Relaxed structures from a DFT study of interstitial H in amorphous In-Ga-Mg oxide (In:Ga:Mg = 1:1:1)

They can include metastable forms and reference structures, such as a clean host or a free molecule. Learned potentials proposed many of the starting structures, and made any amorphous part.

A periodic cell (Ga22HIn22Mg22O88, charge -1), relaxed in r2SCAN:
155
Lattice="12.4633 0 0 0 12.4633 0 0 0 12.4633" pbc="T T T"
In 4.241 11.422 0.146
Mg 9.214 3.813 0.193
O 10.736 9.838 0.164
O 6.343 11.242 0.262
O 8.496 0.776 0.636
Ga 11.729 0.848 0.844
O 4.455 9.44 0.845
O 0.599 11.683 0.842
Mg 6.629 9.433 0.987
O 10.733 2.564 1.095
O 0.249 5.322 1.063
Mg 8.38 7.129 1.112
O 0.395 8.123 1.287
O 0.769 1.789 1.363
O 6.088 4.821 1.633
O 5.78 1.487 1.671
O 2.714 4.261 1.747
Mg 2.022 6.171 1.671
O 3.325 12.154 1.829
In 7.147 12.214 2.041
Ga 9.37 1.587 2.122
In 12.431 3.572 2.15
O 3.763 7.222 2.095
O 6.805 7.827 2.123
Mg 9.894 9.751 2.071
In 0.565 10.027 2.096
Ga 1.649 0.398 2.172
O 8.569 3.348 2.226
O 9.899 7.744 2.197
O 10.678 0.152 2.265
Mg 11.755 6.713 2.285
O 7.987 10.263 2.354
Ga 3.948 9.035 2.576
In 6.54 3.179 2.88
In 5.531 6.382 2.952
O 11.069 4.917 3.115
O 2.268 9.421 3.256
In 4.309 0.732 3.403
O 11.35 10.076 3.359
O 8.249 0.942 3.47
O 2.399 1.576 3.548
O 1.141 6.496 3.482
Mg 2.852 3.656 3.572
O 0.813 11.849 3.57
O 4.769 2.721 3.931
O 5.038 9.512 3.921
Ga 11.376 11.997 3.883
O 5.921 12.094 3.854
In 9.373 4.149 4.036
O 8.413 5.987 3.962
Ga 9.614 7.31 4.006
In 7.119 9.068 3.952
O 0.807 3.629 4.121
H 5.376 5.09 4.178
Ga 1.916 7.863 4.384
O 11.318 7.244 4.597
O 11.549 1.28 4.738
O 7.506 3.583 4.944
In 12.268 5.348 4.933
O 6.323 7.368 4.902
O 9.118 8.896 4.904
Mg 1.817 10.826 4.895
Mg 7.301 0.35 5.135
In 1.022 1.786 5.142
Mg 11.455 9.106 5.229
Mg 7.021 5.594 5.317
O 3.093 4.387 5.427
O 3.285 7.358 5.44
Mg 5.167 10.843 5.378
O 3.441 11.777 5.37
O 1.008 9.12 5.467
O 10.476 11.429 5.488
O 7.267 10.783 5.681
O 10.459 4.45 5.859
In 4.345 2.861 5.994
Ga 9.032 10.43 5.982
Mg 4.992 7.963 6.124
Mg 10.38 0.877 6.221
O 5.755 1.209 6.385
O 2.533 1.845 6.62
O 8.488 0.97 6.657
O 0.996 11.982 6.737
O 0.665 5.829 6.8
In 7.366 2.781 6.942
In 2.854 5.812 6.855
Ga 2.787 0.01 6.96
O 7.864 5.767 7.041
O 5.138 9.675 7.033
O 5.584 4.034 7.174
Ga 9.501 5.011 7.323
O 11.516 8.946 7.278
In 1.092 8.819 7.544
O 9.041 10.434 7.848
O 5.213 7.028 7.946
Mg 6.826 10.159 7.93
O 10.992 0.919 8.054
Ga 5.69 0.643 8.18
O 8.953 3.479 8.236
O 2.541 7.468 8.157
O 4.012 12.317 8.334
Ga 12.265 5.404 8.365
Ga 6.715 6.132 8.441
Ga 0.032 12.351 8.354
Mg 8.845 0.072 8.525
O 10.506 5.974 8.508
O 2.318 10.09 8.604
O 12.284 3.564 8.672
Mg 4.29 8.805 8.676
Ga 10.603 9.706 8.652
O 3.002 4.749 8.818
O 6.918 11.926 8.754
O 6.335 2.161 9
Mg 10.579 2.604 9.209
In 4.834 3.711 9.237
O 1.341 0.735 9.388
In 1.627 2.914 9.381
O 11.745 10.997 9.374
O 7.849 7.154 9.553
O 3.502 2.168 9.696
O 6.543 4.803 9.769
O 6.105 9.542 9.822
Mg 7.858 3.075 9.898
O 0.5 6.128 9.911
Ga 3.196 0.354 9.956
O 9.06 1.472 10.01
In 2.535 6.485 10.036
O 10.116 8.69 10.095
Ga 2.208 9.767 10.395
In 9.609 6.354 10.459
O 3.419 8.389 10.618
Ga 6.791 8.102 10.714
Mg 6.617 11.354 10.664
O 8.659 11.299 10.822
O 10.361 4.152 10.911
O 4.991 0.33 11.066
O 2.765 11.391 11.114
O 0.625 9.407 11.205
O 1.473 3.664 11.366
Ga 9.335 9.705 11.399
Mg 12.194 11.172 11.41
Ga 9.326 0.452 11.495
In 12.223 4.958 11.544
O 11.153 0.346 11.661
O 4.613 3.737 11.678
O 5.72 7.037 11.731
O 7.431 3.14 11.818
O 11.062 6.804 11.89
In 6.417 5.077 12.017
In 5.757 1.967 12.118
O 2.821 6.089 12.094
Ga 11.931 8.354 12.148
O 7.967 8.684 12.128
O 8.469 5.702 12.269
Ga 2.936 4.205 12.403
Mg 4.035 7.661 12.428

A periodic cell (Ga22HIn22Mg22O88, charge -1), relaxed in HSE06:
155
Lattice="12.4633 0 0 0 12.4633 0 0 0 12.4633" pbc="T T T"
In 4.252 11.421 0.141
Mg 9.209 3.813 0.187
O 10.727 9.835 0.163
O 6.339 11.243 0.279
O 8.506 0.772 0.643
O 4.443 9.438 0.828
Ga 11.723 0.853 0.857
O 0.597 11.681 0.854
Mg 6.635 9.436 0.993
O 10.726 2.571 1.102
O 0.244 5.322 1.068
Mg 8.377 7.133 1.109
O 0.38 8.139 1.291
O 0.752 1.793 1.387
O 6.11 4.836 1.627
O 5.803 1.51 1.669
O 2.73 4.28 1.749
Mg 2.023 6.167 1.678
O 3.334 12.2 1.79
In 7.157 12.211 2.046
Ga 9.365 1.588 2.126
In 12.41 3.58 2.144
O 3.771 7.22 2.092
O 6.809 7.831 2.125
Mg 9.893 9.74 2.079
In 0.56 10.03 2.1
Ga 1.652 0.401 2.168
O 8.569 3.345 2.245
O 9.901 7.737 2.196
O 10.693 0.18 2.292
Mg 11.763 6.718 2.288
O 7.989 10.261 2.358
Ga 3.95 9.031 2.557
In 6.541 3.208 2.876
In 5.537 6.389 2.939
O 11.062 4.924 3.12
O 2.27 9.409 3.241
In 4.337 0.775 3.334
O 11.354 10.082 3.359
O 8.252 0.927 3.466
O 2.418 1.575 3.537
O 1.136 6.504 3.483
Mg 2.851 3.67 3.565
O 0.826 11.843 3.564
O 5.906 12.113 3.839
O 4.777 2.74 3.919
In 7.112 9.067 3.95
O 5.049 9.528 3.881
Ga 11.392 12 3.894
In 9.357 4.176 4.033
O 8.415 6.009 3.974
Ga 9.62 7.323 4.005
O 0.797 3.637 4.098
H 5.385 5.097 4.161
Ga 1.928 7.859 4.383
O 11.316 7.25 4.611
O 11.593 1.257 4.784
O 7.502 3.599 4.942
In 12.248 5.346 4.924
O 6.307 7.376 4.896
O 9.104 8.898 4.895
Mg 1.838 10.809 4.865
Mg 7.295 0.348 5.125
In 1.046 1.816 5.117
Mg 11.473 9.108 5.237
Mg 7.022 5.612 5.316
O 3.086 4.368 5.429
O 3.282 7.339 5.447
Mg 5.163 10.836 5.36
O 3.434 11.735 5.39
O 1.024 9.119 5.461
O 10.467 11.428 5.476
O 7.266 10.786 5.655
O 10.434 4.46 5.848
In 4.34 2.845 5.974
Ga 9.025 10.432 5.969
Mg 4.989 7.942 6.146
Mg 10.385 0.86 6.229
O 5.76 1.21 6.376
O 8.487 0.977 6.646
O 2.538 1.813 6.579
O 0.643 5.742 6.79
In 2.806 5.793 6.844
O 1.005 11.927 6.806
In 7.356 2.779 6.925
O 7.849 5.767 7.049
O 5.149 9.666 7.027
Ga 2.782 12.45 6.956
O 5.567 4.002 7.165
Ga 9.484 5.007 7.321
O 11.548 8.972 7.286
In 1.12 8.884 7.538
O 9.044 10.436 7.832
Mg 6.82 10.158 7.938
O 5.221 7.04 7.97
O 10.983 0.909 8.062
O 2.491 7.448 8.136
Ga 5.694 0.639 8.164
O 8.934 3.474 8.226
O 4.008 12.347 8.334
Ga 12.256 5.369 8.37
Ga 0.031 12.361 8.38
Mg 8.836 0.085 8.514
O 10.501 5.942 8.514
Ga 6.712 6.134 8.455
Ga 10.606 9.72 8.648
O 2.378 10.062 8.627
O 12.284 3.536 8.7
Mg 4.288 8.807 8.674
O 3.003 4.75 8.818
O 6.917 11.924 8.752
O 6.326 2.156 8.985
Mg 10.565 2.597 9.198
In 4.825 3.701 9.213
O 1.337 0.744 9.422
In 1.614 2.912 9.439
O 11.743 11.002 9.39
O 7.853 7.126 9.582
O 3.492 2.18 9.719
O 6.515 4.793 9.764
O 6.118 9.541 9.829
Mg 7.838 3.062 9.887
O 0.509 6.085 9.906
Ga 3.2 0.362 9.959
O 9.059 1.472 10.013
In 2.529 6.482 10.018
O 10.099 8.707 10.082
Ga 2.223 9.762 10.415
In 9.616 6.338 10.466
O 3.414 8.366 10.61
Ga 6.797 8.099 10.72
Mg 6.621 11.357 10.668
O 8.652 11.304 10.839
O 10.369 4.171 10.929
O 5.003 0.343 11.084
O 2.795 11.386 11.109
O 0.633 9.418 11.214
O 1.467 3.666 11.4
Ga 9.331 9.707 11.396
Mg 12.186 11.173 11.419
Ga 9.326 0.452 11.498
In 12.226 4.967 11.552
O 11.148 0.342 11.681
O 4.616 3.737 11.701
O 5.73 7.03 11.733
O 7.424 3.14 11.809
O 11.079 6.818 11.86
In 6.423 5.076 12.01
In 5.747 1.981 12.123
O 2.815 6.091 12.079
O 7.965 8.69 12.129
Ga 11.93 8.368 12.152
O 8.47 5.702 12.273
Ga 2.943 4.219 12.408
Mg 4.04 7.649 12.415

A periodic cell (Ga22HIn22Mg22O88, charge -1), relaxed in r2SCAN:
155
Lattice="12.4633 0 0 0 12.4633 0 0 0 12.4633" pbc="T T T"
O 10.761 9.87 0.133
Mg 9.152 3.807 0.184
O 6.346 11.246 0.197
In 4.237 11.423 0.151
O 8.574 0.887 0.673
O 0.58 11.724 0.839
Ga 11.68 0.905 0.876
Mg 6.655 9.455 0.932
O 4.522 9.475 0.959
O 10.732 2.645 1.054
O 0.257 5.332 1.066
Mg 8.436 7.175 1.102
O 0.423 8.169 1.255
O 0.715 1.838 1.445
O 5.683 1.462 1.581
O 5.979 4.76 1.692
Mg 2.004 6.199 1.694
O 2.731 4.314 1.777
O 3.296 12.191 1.796
In 7.16 12.298 1.891
Mg 9.958 9.787 2.019
O 8.494 3.488 2.097
O 3.757 7.237 2.089
In 0.627 10.06 2.093
Ga 1.636 0.443 2.171
In 12.319 3.628 2.207
Mg 11.736 6.761 2.202
O 9.908 7.787 2.233
O 6.882 7.925 2.201
O 8.066 10.38 2.225
O 10.652 0.223 2.341
Ga 9.419 1.763 2.284
Ga 4.008 9.004 2.669
In 6.608 3.042 2.846
In 5.567 6.388 2.81
O 11.05 5.099 3.126
O 2.338 9.455 3.287
O 11.37 10.097 3.333
In 4.326 0.732 3.359
O 7.967 1.122 3.374
O 1.087 6.581 3.481
O 0.863 11.818 3.525
O 2.425 1.594 3.577
Mg 2.837 3.666 3.566
H 10.203 2.463 3.748
O 5.86 11.926 3.725
In 7.186 9.361 3.828
O 4.805 2.742 3.899
Ga 11.438 11.985 3.887
In 9.396 4.128 4.02
O 8.37 5.995 4.04
Ga 9.6 7.296 4.034
O 0.771 3.688 4.147
O 5.111 9.22 4.139
Ga 1.836 7.938 4.401
O 11.253 7.343 4.748
O 5.636 6.497 4.803
O 11.717 1.112 4.898
O 7.484 3.547 4.946
O 8.934 8.861 4.912
Mg 1.812 10.894 4.941
In 12.22 5.447 4.959
Mg 7.244 0.357 5.068
In 1.078 1.886 5.189
Mg 11.437 9.218 5.261
O 3.135 4.418 5.406
Mg 7.04 5.428 5.404
O 0.943 9.227 5.441
Mg 5.172 10.788 5.429
O 3.478 11.755 5.406
O 10.481 11.328 5.49
O 3.07 7.536 5.639
O 7.28 10.846 5.562
O 10.454 4.541 5.888
Mg 4.959 7.889 5.948
In 4.393 2.881 5.958
Ga 8.994 10.412 6.012
Mg 10.405 0.805 6.242
O 5.766 1.176 6.344
O 8.501 0.909 6.62
O 2.599 1.866 6.642
O 0.676 5.829 6.83
O 1.039 11.965 6.788
In 7.412 2.723 6.924
In 2.878 5.817 6.879
Ga 2.81 0.023 6.977
O 5.261 9.558 7.011
O 7.873 5.877 7.065
O 5.643 4.01 7.159
Ga 9.492 5.075 7.337
O 11.554 8.956 7.307
In 1.143 8.778 7.484
O 5.149 6.964 7.887
O 9.017 10.378 7.864
Mg 6.849 10.073 8.045
Ga 5.711 0.622 8.149
O 10.976 0.901 8.08
O 8.936 3.51 8.219
O 2.505 7.422 8.247
O 4.035 12.317 8.34
Ga 12.259 5.406 8.387
Ga 6.675 6.143 8.439
Ga 0.039 12.353 8.37
O 10.505 5.996 8.546
Mg 8.863 0.053 8.559
Mg 4.247 8.724 8.599
O 2.395 10.038 8.561
O 12.281 3.56 8.699
Ga 10.633 9.696 8.666
O 6.929 11.901 8.735
O 2.986 4.725 8.83
O 6.332 2.143 8.981
Mg 10.562 2.617 9.194
In 4.825 3.703 9.196
O 1.354 0.736 9.401
In 1.627 2.918 9.422
O 11.722 11.021 9.398
O 7.808 7.156 9.575
O 3.509 2.171 9.754
O 6.494 4.822 9.773
Mg 7.836 3.099 9.882
O 6.116 9.537 9.873
Ga 3.212 0.347 9.963
O 9.045 1.5 10.008
O 0.465 6.108 9.962
In 2.501 6.46 10.091
O 10.108 8.69 10.102
Ga 2.232 9.752 10.358
In 9.595 6.371 10.478
O 3.437 8.383 10.648
Mg 6.614 11.377 10.651
Ga 6.79 8.096 10.764
O 8.668 11.346 10.823
O 10.306 4.187 10.905
O 4.978 0.314 11.043
O 2.77 11.369 11.106
O 0.632 9.424 11.158
O 1.456 3.675 11.396
Ga 9.349 9.748 11.386
Mg 12.214 11.212 11.429
Ga 9.332 0.51 11.517
In 12.173 4.937 11.576
O 11.158 0.386 11.677
O 4.574 3.796 11.687
O 7.357 3.155 11.788
O 5.747 7.086 11.874
In 5.661 2.003 12.044
In 6.38 5.083 12.042
O 11.026 6.834 11.953
O 2.813 6.115 12.13
Ga 11.947 8.377 12.109
O 8.007 8.698 12.133
O 8.418 5.725 12.279
Ga 2.904 4.232 12.439
Mg 4.011 7.705 12.462

A periodic cell (Ga22HIn22Mg22O88, charge -1), relaxed in HSE06:
155
Lattice="12.4633 0 0 0 12.4633 0 0 0 12.4633" pbc="T T T"
O 10.754 9.865 0.133
In 4.246 11.425 0.145
Mg 9.15 3.813 0.185
O 6.34 11.253 0.211
O 8.584 0.881 0.68
Ga 11.672 0.909 0.891
O 4.511 9.476 0.943
Mg 6.657 9.462 0.933
O 0.581 11.715 0.852
O 10.731 2.647 1.069
O 0.249 5.336 1.07
Mg 8.431 7.177 1.104
O 0.409 8.181 1.263
O 0.703 1.834 1.464
O 5.708 1.487 1.574
O 6.004 4.782 1.702
Mg 2.001 6.2 1.698
O 2.739 4.334 1.78
O 3.304 12.232 1.757
In 7.17 12.303 1.895
Mg 9.956 9.778 2.026
O 8.501 3.488 2.101
O 3.764 7.238 2.081
In 0.618 10.06 2.099
Ga 1.637 0.439 2.165
In 12.312 3.635 2.201
Mg 11.748 6.764 2.22
O 9.909 7.783 2.233
O 6.883 7.93 2.195
O 8.065 10.383 2.229
Ga 9.415 1.766 2.285
O 10.661 0.238 2.361
Ga 4.005 9.006 2.653
In 6.62 3.064 2.846
In 5.567 6.403 2.805
O 11.055 5.098 3.133
In 4.352 0.782 3.284
O 2.333 9.443 3.276
O 11.375 10.101 3.335
O 7.964 1.13 3.369
O 1.084 6.585 3.483
O 0.871 11.816 3.525
O 2.443 1.594 3.56
Mg 2.834 3.68 3.561
O 5.84 11.96 3.709
H 10.207 2.464 3.773
In 7.183 9.354 3.818
O 4.817 2.761 3.887
Ga 11.444 11.988 3.896
In 9.402 4.125 4.022
O 8.397 5.991 4.041
Ga 9.607 7.303 4.035
O 0.765 3.688 4.128
O 5.116 9.238 4.106
Ga 1.851 7.928 4.403
O 11.257 7.349 4.75
O 5.684 6.532 4.787
O 11.745 1.091 4.934
O 7.487 3.559 4.947
O 8.916 8.855 4.905
Mg 1.832 10.869 4.911
In 12.205 5.441 4.954
Mg 7.234 0.363 5.056
In 1.092 1.899 5.155
Mg 11.459 9.217 5.271
O 3.13 4.398 5.409
Mg 7.065 5.444 5.39
Mg 5.172 10.784 5.413
O 3.468 11.7 5.438
O 0.967 9.214 5.45
O 7.282 10.853 5.515
O 10.47 11.325 5.478
O 3.097 7.487 5.608
In 4.381 2.859 5.939
O 10.439 4.552 5.886
Mg 4.968 7.869 5.964
Ga 8.982 10.412 5.993
Mg 10.405 0.793 6.247
O 5.767 1.174 6.339
O 8.497 0.919 6.613
O 2.596 1.829 6.595
O 0.656 5.743 6.82
In 7.398 2.725 6.911
In 2.825 5.801 6.864
O 1.037 11.913 6.853
O 5.282 9.551 7.003
Ga 2.799 12.459 6.976
O 7.859 5.862 7.076
O 5.617 3.974 7.15
Ga 9.479 5.065 7.34
O 11.571 8.984 7.316
In 1.149 8.856 7.504
O 9.008 10.381 7.842
O 5.158 6.977 7.907
Ga 5.71 0.619 8.138
O 10.964 0.894 8.085
Mg 6.843 10.07 8.065
O 8.919 3.5 8.213
O 2.458 7.42 8.214
O 4.026 12.348 8.344
Ga 12.25 5.372 8.391
Ga 0.034 12.364 8.397
Mg 8.846 0.075 8.543
Ga 6.672 6.143 8.453
O 10.501 5.966 8.556
Mg 4.237 8.716 8.582
O 2.441 10.025 8.588
O 12.278 3.535 8.728
Ga 10.62 9.715 8.662
O 6.924 11.9 8.737
O 2.985 4.732 8.826
O 6.325 2.138 8.97
Mg 10.548 2.609 9.187
In 4.815 3.697 9.168
O 1.348 0.747 9.433
O 11.714 11.026 9.412
In 1.613 2.918 9.475
O 7.811 7.127 9.6
O 3.499 2.189 9.767
O 6.466 4.812 9.767
Mg 7.817 3.087 9.875
O 6.137 9.537 9.889
Ga 3.215 0.361 9.967
O 9.043 1.5 10.015
O 0.478 6.073 9.952
In 2.499 6.463 10.065
O 10.082 8.709 10.086
Ga 2.249 9.751 10.38
In 9.599 6.357 10.485
O 3.433 8.362 10.634
Mg 6.619 11.381 10.659
Ga 6.799 8.09 10.771
O 8.661 11.349 10.845
O 10.317 4.205 10.93
O 4.981 0.332 11.059
O 2.798 11.369 11.105
O 0.641 9.433 11.166
O 1.45 3.676 11.427
Ga 9.344 9.747 11.386
Mg 12.206 11.211 11.439
Ga 9.334 0.508 11.52
In 12.179 4.952 11.581
O 11.155 0.381 11.698
O 4.577 3.799 11.717
O 7.351 3.158 11.781
O 11.044 6.848 11.916
O 5.752 7.075 11.869
In 5.654 2.018 12.045
In 6.385 5.081 12.042
O 2.802 6.12 12.11
Ga 11.949 8.39 12.118
O 8.005 8.702 12.138
O 8.417 5.728 12.284
Ga 2.907 4.249 12.443
Mg 4.016 7.691 12.448
